| Crystal | Space group | Theory | Remark | net magnetization [μB/atom] |
|---|---|---|---|---|
| DyCu2Si2 | P4/nmm | r²SCAN | 4f moments left out | 0.00 |